Q: What does TM give for FeCoMn (space group Pnma) (-1% uniaxial strain along [010])?
A: The theoretical energy band gap is 0.00 eV.

Task: estimate the HSE06 result for BaLaTi2C5 (space group P4/mmm).
Answer: theoretical energy band gap 0.00 eV

Q: What does vdW-DF-cx give for CaIrPb2 (space group Cmcm) (-1% biaxial strain in the (001) plane)?
A: The theoretical energy band gap is 0.00 eV.

Task: estimate the PBEsol+DMFT result for Ti2NbMoSe8 (space group Cm) (+1% biaxial strain in the (100) plane).
Answer: theoretical energy band gap 0.00 eV